Computed values

PBEsol+U+V (U and V by linear response) predicts that Ni8Co3Ge(PO4)8 in P1 (element: Ni) has a DFT+U+V bandgap E$_{g}$ (PBEsol functional) of 3.47 eV.